Computed values

Na2H2Te (space group C2/c) by r2SCAN meta-GGA => ΔEf -0.7 eV/atom
Cs2TlZrOF5 (space group I4mm) by r2SCAN shifted to the HSE06 gap with spin–orbit coupling => ordinary index no at 589 nm (E ⊥ c) 1.65, RI at 589 nm (along c) 1.77
Cs3Li2GaMo4O16 (space group I-42d) by r2SCAN meta-GGA => ΔEf -2.3 eV/atom
lanthanum manganese carbide LaMn2C2 (space group Fddd, no. 70) by r2SCAN meta-GGA => single-crystal elastic constant C44 26.3 GPa, single-crystal elastic constant C55 90.7 GPa, single-crystal elastic constant C66 12.3 GPa
calcium gold germanide CaAu5Ge2 (space group Immm, no. 71) by r2SCAN meta-GGA => mean Ca Bader volume 14.8 Å^3, mean Au Bader volume 22.4 Å^3, mean Ge Bader volume 16.5 Å^3
BaCu4As3 (space group P4/mmm) by r2SCAN meta-GGA => mean Ba Bader volume 26.1 Å^3, mean Cu Bader volume 13.7 Å^3, mean As Bader volume 23.3 Å^3
SnPdNiLaAs (space group P4/nmm, no. 129) by r2SCAN meta-GGA => calculated band gap Eg 0.0 eV
lithium iron iridium oxide Li3FeIrO5 (space group P-1, no. 2) by HSE06 hybrid DFT => calculated minimum direct band gap 1.61 eV, calculated electronic band gap Eg with SOC included 1.56 eV
La4CoSn2 intermetallic (space group P2_1/m, no. 11) by r2SCAN meta-GGA => EFG Vzz (Co) 14.5 ×10²¹ V/m², quadrupole asymmetry parameter for cobalt 0.17, size of the Co NMR quadrupolar coupling CQ 147 MHz, maximum cobalt nuclear quadrupole resonance (NQR) frequency 31.4 MHz
C14H14N2O3 (space group P-1, no. 2) by r2SCAN+rVV10 => n(C 2p) per atom summed over filled states 2.7, mean energy of the filled carbon 2p states measured from the valence band edge -5.28 eV, n(H 1s) per atom summed over filled states 0.7, mean energy of the filled hydrogen 1s states measured from the valence band edge -5.85 eV, n(O 2p) per atom summed over filled states 4.6, mean energy of the filled oxygen 2p states measured from the valence band edge -3.39 eV
magnesium zinc neptunium oxide Mg2ZnNpO6 (space group R3, no. 146) by r2SCAN meta-GGA => conduction-band effective mass 3.40 mₑ
LiAgInF5 (space group C2/c) by r2SCAN with spin–orbit coupling => VB spin splitting 0.00 meV, α (VB spin splitting) 0.00 eV Å, SOC-induced conduction-band spin splitting 0.00 meV, CB spin-splitting coefficient α 0.00 eV Å